[LAK] PtPd2In (P4/mmm): density of states within about 0.2 eV of the Fermi level = 0.732 states/eV per atom, mean Fermi velocity = 3.985 10⁵ m/s